Sr$_2$HfTiO$_6$ [P4/mmm] ((001) in-plane biaxial strain of -0.8%) was studied in DFT-PBEsol, where its unit cell dimension a equals 5.595 Å, its c-axis length equals 4.035 Å, its volumetric mass density equals 6.542 g/cm³, its average nearest-neighbor distance ⟨d$_{NN}$⟩ equals 2.127 Å, its shortest Ti–neighbor distance in the first coordination shell equals 1.924 Å and its longest center-to-vertex distance in the Ti coordination polyhedron equals 2.017 Å. Ga$_2$BAs$_3$ [Imm2] ((010) in-plane biaxial strain of -2%) was studied in DFT-PBE, where its longest center-to-vertex distance in the As coordination polyhedron equals 2.474 Å and its ε$_{zz}$ (z normal to the (010) plane) equals 1.022 %. LaMnAl$_2$ [P4/mmm] was studied in MACE-MPA-0 (machine-learned potential), where its C$_{44}$ equals 59.51 GPa and its Poisson's ratio (Hill) equals 0.313. Within DFT-PBE, TaMoB$_4$ [Pmmm] (remark: doubtful: it includes the strain energy of another functional's geometry) is found to have a formation energy per atom of -0.49 eV/atom. Within DFT-PBE, rock-salt yttrium phosphide [Fm$\bar{3}$m] is found to have a bulk modulus of 86 GPa. Within DFT-PBE, HfZr2SnO8 [Amm2] (-1% biaxial strain in the (010) plane) is found to have a longest center-to-vertex distance in the Sn coordination polyhedron of 2.084 Å and an ε$_{zz}$ (z normal to the (010) plane) of 0.920 %. A 2D sheet of BiSbTe$_3$ (uniaxial strain ε$_{yy}$ = -0.75%, y in-plane and ⊥ shortest lattice vector) was studied in DFT (LDA), where its CBM depth below vacuum equals 3.82 eV. Within PBE+D3, rock-salt CdTe [Fm-3m] (remark: doubtful: it includes the strain energy of another functional's geometry) is found to have a formation energy per atom of -0.30 eV/atom. Measurements on CdTe (F-43m) find a formation enthalpy of -92 kJ/mol (298 K).